GGA-PBEsol gives a neutral Sc-on-Ni antisite (11-fold site) in YSc3Ni4 (space group R-3m) (32-atom cell, from the pure elements) a formation energy E$_{f}$ of 2.1 eV.